Calculated properties

Task: estimate the r²SCAN result for Al on In's site with added F near the interface of amorphous HfO2 on amorphous In2O3 (3.0 Å into the amorphous In2O3 from interface 1) (remark: one site in one model; includes a wider rearrangement of the stack; not checked against measurements).
Answer: binding energy (positive if bound) relative to a free F atom (Fermi level at mid-gap of amorphous In2O3) 3.50 eV and binding energy (positive if bound) relative to a free F atom (Fermi level at the CBM of amorphous In2O3) 4.41 eV